## (100) NbSiC2 surface [Pmn2_1, orthorhombic], 4.8 Å film
r²SCAN+D3(BJ)-ATM results
mean density of states in a window of roughly ±0.2 eV centred on EF: 0.210 states/eV per atom

## Nb2Mo [I4/mmm], (001) surface, 14.6 Å film
r²SCAN results
mean density of states in a window of roughly ±0.2 eV centred on EF: 0.914 states/eV per atom

## Mo4W3Ta [Immm, orthorhombic]
GGA-PBEsol results
mean density of states in a window of roughly ±0.2 eV centred on EF: 0.495 states/eV per atom

## AgScAs2, (101)-cut slab, about 11 Å thick (on the ordered crystal's own axes), with Pd for the outermost Ag
GGA-PBEsol results
mean density of states in a window of roughly ±0.2 eV centred on EF: 0.444 states/eV per atom

## (110) Ru2TiGe surface [Fm-3m, cubic], 6.4 Å film
r²SCAN+SOC results
remark: doubtful
mean density of states in a window of roughly ±0.2 eV centred on EF: 0.686 states/eV per atom

## MgFe6Ge6 [P6/mmm], (10-11) surface, 11.3 Å film
r²SCAN results
mean density of states in a window of roughly ±0.2 eV centred on EF: 0.483 states/eV per atom
spin polarisation near the Fermi level: -24.04 %
largest local spin magnetic moment μ_spin: 2.790 μ_B

## Nb7S12 [C2/m], sheet, 2 layers
vdW-DF3-opt2 results
mean density of states in a window of roughly ±0.2 eV centred on EF: 0.564 states/eV per atom

## alpha-zirconium monosilicide
GGA-PBEsol results
mean density of states in a window of roughly ±0.2 eV centred on EF: 0.260 states/eV per atom

## (100) GaSrN surface [P4/nmm, tetragonal], 7.5 Å film
r²SCAN results
mean density of states in a window of roughly ±0.2 eV centred on EF: 0.285 states/eV per atom

## (001) trinickel phosphide surface [Cmcm, orthorhombic], 13.1 Å film
r²SCAN+rVV10 results
mean density of states in a window of roughly ±0.2 eV centred on EF: 0.570 states/eV per atom

## Al4CuCo2Ru [I4/mmm, tetragonal]
HSE03 results
mean density of states in a window of roughly ±0.2 eV centred on EF: 0.192 states/eV per atom

## ThCuAsO [P4/nmm], (100) surface, 3.9 Å film
SG4 results
mean density of states in a window of roughly ±0.2 eV centred on EF: 0.291 states/eV per atom

## CuRh2W, (100)-cut slab, about 8 Å thick ({110} on the underlying tetragonal axes), with Ag for the outermost Cu
BEEF-vdW results
mean density of states in a window of roughly ±0.2 eV centred on EF: 1.018 states/eV per atom

## Ca8Mg2Rh, (001) film, about 13 Å thick (on the ordered crystal's own axes), with Sr for the outermost Ca
HSE results
mean density of states in a window of roughly ±0.2 eV centred on EF: 0.749 states/eV per atom

## SnAu3In [Pmmn, orthorhombic]
GGA-PBEsol results
mean density of states in a window of roughly ±0.2 eV centred on EF: 0.447 states/eV per atom

## (100) PtCaSiGe2 surface [I4mm, tetragonal], 8.7 Å film
r²SCAN results
remark: doubtful
mean density of states in a window of roughly ±0.2 eV centred on EF: 0.352 states/eV per atom